formula; symmetry; system; functional; remark; (S²σ)_max for electrons [μW/(cm K²)]
AlSb (aluminum antimonide); No. 216; carriers: electrons; a model fitted to full electron-phonon transport (PBEsol, on bands fitted to HSE06's, with spin-orbit coupling); -; 46
AlTe (aluminum monotelluride); No. 164; carriers: electrons; a model fitted to full electron-phonon transport (PBEsol, on bands fitted to HSE06's); -; 11
1T-platinum disulfide; -; carriers: electrons; a model fitted to full electron-phonon transport (PBEsol, on bands fitted to HSE06's, with spin-orbit coupling); -; 52
Th3P4-type Th3As4; -; carriers: electrons; a model fitted to full electron-phonon transport (PBEsol, on bands fitted to HSE06's, with spin-orbit coupling); -; 26
Th3P4-type Ti3N4; I-43d; carriers: electrons; a model fitted to full electron-phonon transport (PBEsol, on bands fitted to HSE06's); -; 25
BeGa2SnAs4; No. 82; carriers: electrons; a model fitted to full electron-phonon transport (PBEsol, on bands fitted to HSE06's, with spin-orbit coupling); not converged; 38